TaVSn2S6TeSe in P3m1 by rVV10 (remark: doubtful: the cell and its end members may not have kept one structure) => enthalpy of mixing ΔH_mix from the P3m1 end members Ta₂Sn₂S₆TeSe and V₂Sn₂S₆TeSe -14.38 meV atom⁻¹